Computed values

* monoclinic RuIr₃O₈ (ruthenium iridium oxide) (C2/m, #12), +3% shear deformation between [001] and [100]: GGA-PBE density of states within about 0.4 eV of the Fermi level 0.473 states/eV per atom
* monoclinic Ta₂MoC₃ (tantalum molybdenum carbide) (C2/m, #12), uniaxial strain ∥ [001]: +1.5%: r²SCAN density of states within about 0.4 eV of the Fermi level 0.388 states/eV per atom, energy relative to the unstrained cell 3.520 meV/atom, uniaxial stress, positive in tension 6.999 GPa
* tetragonal elemental iron (I4/mmm, #139): LDA (remark: doubtful) density of states within about 0.4 eV of the Fermi level 1.559 states/eV per atom, largest spin moment on one atom 0.001 μB [observed: Fe (γ (fcc), Fm-3m): ordered moment = 0.7 μB (for Fe, approximate, metastable γ-Fe at low temperature)]
* trigonal Ga₃B₃N₅As (P3m1, #156), under biaxial strain of +1.5% in the (0001) plane, other dimensions fixed: r2SCAN+rVV10 density of states within about 0.4 eV of the Fermi level 0.100 states/eV per atom, energy relative to the unstrained cell 5.850 meV/atom, mean in-plane stress, positive in tension 6.639 GPa
* Ta5VN6 (P-62m): r²SCAN density of states within about 0.4 eV of the Fermi level 0.140 states/eV per atom
* tetragonal intermetallic Be₁₂Co (I4/mmm, #139), biaxially strained by -0.5% in the (001) plane: GGA-PBEsol density of states within about 0.4 eV of the Fermi level 0.165 states/eV per atom, energy relative to the unstrained cell 0.484 meV/atom, mean in-plane stress, positive in tension -1.865 GPa
* hexagonal Laves phase Fe₂Sc: r²SCAN density of states within about 0.4 eV of the Fermi level 0.568 states/eV per atom, spin polarisation near the Fermi level -20.04 %, largest spin moment on one atom 2.202 μB
* W4HfSi7 (Amm2), at 4 GPa: LAK density of states within about 0.4 eV of the Fermi level 0.127 states/eV per atom
* tetragonal Ni₂BaPAs (P4mm, #99), spin polarization neglected: TPSS (remark: doubtful) density of states within about 0.4 eV of the Fermi level 0.703 states/eV per atom
* orthorhombic TaWMo₂Se₈ (tantalum tungsten molybdenum selenide) (Pmm2, #25), under biaxial strain of +2.4% in the (010) plane, other dimensions fixed: optB88-vdW (remark: doubtful) density of states within about 0.4 eV of the Fermi level 0.263 states/eV per atom
* monoclinic Pt₅CoGeSi₅ (Pm, #6): GGA-PBE density of states within about 0.4 eV of the Fermi level 0.174 states/eV per atom
* orthorhombic WV₃O₈ (tungsten vanadium oxide) (Pmmm, #47): GGA-PBEsol density of states within about 0.4 eV of the Fermi level 0.533 states/eV per atom, spin polarisation near the Fermi level 64.62 %, largest spin moment on one atom 1.456 μB
* Al3B5N8 (P3m1): LDA density of states within about 0.4 eV of the Fermi level 0.167 states/eV per atom
* monoclinic Mo₃TaS₆Se₂ (Pm, #6), biaxially strained by -1% in the (001) plane: PBE+D3(BJ) (remark: doubtful) density of states within about 0.4 eV of the Fermi level 0.259 states/eV per atom
* trigonal PbSi₃C₃Sn (P3m1, #156), uniaxial strain ∥ [112̄0]: +3%: LDA (remark: doubtful: the cells may differ in a second way, such as a distortion that only some of them made, so their differences needn't come from the stated change) density of states within about 0.4 eV of the Fermi level 0.208 states/eV per atom
* monoclinic intermetallic Be₂NiZnAl₂ (Pm, #6): GGA-PBE density of states within about 0.4 eV of the Fermi level 0.327 states/eV per atom
* ZrTa5C6 (P-3m1): GGA-PBEsol density of states within about 0.4 eV of the Fermi level 0.297 states/eV per atom
* ZrTi3Si4 (Cmc21): r²SCAN density of states within about 0.4 eV of the Fermi level 0.354 states/eV per atom
* monoclinic MoW₃GeSi₇ (Cm, #8), under biaxial strain of +2.4% in the (001) plane, other dimensions fixed: LDA density of states within about 0.4 eV of the Fermi level 0.170 states/eV per atom
* hexagonal Hf₇ZrN₈ (hafnium zirconium nitride) (P6̄m2, #187): GGA-PBEsol density of states within about 0.4 eV of the Fermi level 0.239 states/eV per atom
* orthorhombic Nb₂MoReS₈ (niobium molybdenum rhenium sulfide) (Pmm2, #25), uniaxial strain ∥ [100]: +1.6%: TPSS density of states within about 0.4 eV of the Fermi level 0.240 states/eV per atom
* monoclinic Sn₃SiGe₂N₆ (C2/m, #12): r²SCAN density of states within about 0.4 eV of the Fermi level 0.104 states/eV per atom
* tetragonal intermetallic LaIn₆ (P4/nbm, #125), uniaxial strain ∥ [100]: +3%: WC density of states within about 0.4 eV of the Fermi level 0.287 states/eV per atom
* trigonal Al₅InN₅Sb (P3m1, #156), biaxially strained by +1% in the (0001) plane: PBE+D3(BJ) (remark: doubtful) density of states within about 0.4 eV of the Fermi level 0.135 states/eV per atom
* Pt2Co3AgAl6 (P-3m1): SCAN density of states within about 0.4 eV of the Fermi level 0.215 states/eV per atom, spin polarisation near the Fermi level 7.92 %, largest spin moment on one atom 1.493 μB
* monoclinic W₂GeSi₃ (Pm, #6), uniaxial strain ∥ [001]: +3%: r²SCAN density of states within about 0.4 eV of the Fermi level 0.129 states/eV per atom, energy relative to the unstrained cell 16.28 meV/atom, uniaxial stress, positive in tension 12.15 GPa
* trigonal W₂TaCN₂ (P3m1, #156), at a pressure of 2 GPa: SCAN density of states within about 0.4 eV of the Fermi level 0.474 states/eV per atom
* monoclinic ReWS₃Se (Cm, #8): GGA-PBEsol density of states within about 0.4 eV of the Fermi level 0.391 states/eV per atom
* orthorhombic TiMoCo₂Si₂ (titanium molybdenum cobalt silicide) (Pmn2₁, #31): GGA-PBEsol density of states within about 0.4 eV of the Fermi level 0.657 states/eV per atom
* cubic trichromium tetroxide (Fd3̄m, #227), at a pressure of 8 GPa: GGA-PBEsol (remark: doubtful) density of states within about 0.4 eV of the Fermi level 0.372 states/eV per atom, spin polarisation near the Fermi level -85.47 %, largest spin moment on one atom 3.072 μB
* trigonal SbGa₄AlN₆ (P3m1, #156): r²SCAN (remark: doubtful) density of states within about 0.4 eV of the Fermi level 0.206 states/eV per atom
* hexagonal TaSiC₂ (P6₃mc, #186): r²SCAN density of states within about 0.4 eV of the Fermi level 0.328 states/eV per atom